Calculated properties

crystal	symmetry	case	method	result
monoclinic Li2Zn2GaSb	Pm, no. 6	(001) in-plane biaxial strain of -1.2%	DFT (PBE)	longest distance from Zn to its first shell of neighbours 3.059 Å; strain normal to the (001) plane 0.313 %
CdSn2ZnO4	Imm2	at 3 GPa	r2SCAN+D3(BJ)	longest distance from Zn to its first shell of neighbours 2.010 Å; change in volume -7.218 %
monoclinic Zn2SSe	Cm, no. 8	(100) in-plane biaxial strain of -1%	DFT (PBEsol)	longest distance from Zn to its first shell of neighbours 2.430 Å; strain normal to the (100) plane 0.661 %
orthorhombic BeZn2	Amm2, no. 38	-	DFT (PBE)	longest distance from Zn to its first shell of neighbours 2.882 Å
monoclinic CdZnW2O8	P2, no. 3	(010) in-plane biaxial strain of +1.5%	DFT (PBEsol)	longest distance from Zn to its first shell of neighbours 2.267 Å; strain normal to the (010) plane -1.734 %
monoclinic Zn2GeSiN4	Pc, no. 7	(100) in-plane biaxial strain of -0.5%	DFT (PBE)	longest distance from Zn to its first shell of neighbours 2.098 Å; strain normal to the (100) plane 0.230 %
CaMgZn4As4	P2/m	-1.2% biaxial strain in the (001) plane	DFT (PBEsol)	longest distance from Zn to its first shell of neighbours 2.915 Å; strain normal to the (001) plane 0.780 %
CdZn2O3	Imm2	+2% biaxial strain in the (001) plane	DFT (PBEsol)	longest distance from Zn to its first shell of neighbours 1.991 Å; strain normal to the (001) plane -3.337 %
orthorhombic NiZnSn8	C222, no. 21	(100) in-plane biaxial strain of +1.5%	DFT (PBE)	longest distance from Zn to its first shell of neighbours 2.932 Å; strain normal to the (100) plane -1.078 %
orthorhombic zinc germanium nitride	Pna2_1, no. 33	-1.5% uniaxial deformation along [010]	DFT (PBE)	longest distance from Zn to its first shell of neighbours 2.063 Å; mean transverse strain 0.369 %
Mo2Re2ZnAl	Cm	+3.6% biaxial strain in the (100) plane	DFT (PBEsol)	longest distance from Zn to its first shell of neighbours 3.294 Å; strain normal to the (100) plane -3.891 %
zincospiroffite (Zn2Te3O8)	-	(001) in-plane biaxial strain of +2%	DFT (PBEsol)	longest distance from Zn to its first shell of neighbours 2.213 Å; strain normal to the (001) plane -1.394 %
monoclinic SnZnO2	Pm, no. 6	pressure: 8 GPa	r2SCAN+D3(BJ)	longest distance from Zn to its first shell of neighbours 2.081 Å; change in volume -10.10 %
orthorhombic MgZnO2	Pmn2_1, no. 31	(001) in-plane biaxial strain of -2%	DFT (PBEsol)	longest distance from Zn to its first shell of neighbours 1.979 Å; strain normal to the (001) plane 2.063 %
Ca4Mg7Zn	Amm2	-	DFT (PBEsol)	longest distance from Zn to its first shell of neighbours 3.557 Å
orthorhombic MgZn3O4	Amm2, no. 38	-2% uniaxial deformation along [010]	DFT (PBE)	longest distance from Zn to its first shell of neighbours 2.047 Å; mean transverse strain 0.580 %
monoclinic Zn3SSeTe	Cm, no. 8	-0.8% uniaxial deformation along [010]	DFT (PBE)	longest distance from Zn to its first shell of neighbours 2.653 Å; mean transverse strain 0.222 %
monoclinic BeCd4Zn3Te8	Pm, no. 6	(100) in-plane biaxial strain of -2%	DFT-LDA	longest distance from Zn to its first shell of neighbours 2.652 Å; strain normal to the (100) plane 1.840 %
monoclinic CdZn4O5	Cm, no. 8	(001) in-plane biaxial strain of +0.8%	DFT (PBEsol)	longest distance from Zn to its first shell of neighbours 1.991 Å; strain normal to the (001) plane -1.145 %
Cd5ZnS5Se	P2	+1.5% uniaxial strain along [001]	r2SCAN meta-GGA	longest distance from Zn to its first shell of neighbours 2.361 Å; mean transverse strain -0.586 %
orthorhombic Zn6CN2Te	Pmn2_1, no. 31	-	DFT (PBE)	longest distance from Zn to its first shell of neighbours 2.058 Å
orthorhombic Cd3Hg3Zn2Se8	Cmm2, no. 35	-	DFT (PBEsol)	longest distance from Zn to its first shell of neighbours 2.461 Å
monoclinic Mg3Zn3SSe5	Cm, no. 8	(001) in-plane biaxial strain of +2.25%	r2SCAN meta-GGA	longest distance from Zn to its first shell of neighbours 2.545 Å; strain normal to the (001) plane -1.530 %
monoclinic MnZnS2	Cm, no. 8	(010) in-plane biaxial strain of +1%	DFT (PBEsol)	longest distance from Zn to its first shell of neighbours 2.341 Å; strain normal to the (010) plane -0.887 %
Cd2ZnS2Se	Imm2	+2% uniaxial strain along [100]	DFT (PBEsol)	longest distance from Zn to its first shell of neighbours 2.469 Å; mean transverse strain -0.687 %
orthorhombic MgZn2O3	Cmc2_1, no. 36	-2% uniaxial deformation along [010]	DFT (PBEsol)	longest distance from Zn to its first shell of neighbours 1.985 Å; mean transverse strain 0.722 %